Simulation summary

Formula; Symmetry; Theory; Re εr at 633 nm wavelength; Imaginary part of the dielectric function at 633 nm
monoclinic Ag2 Sn1 Sr2; C2/c, #15; r²SCAN; -4.3; 18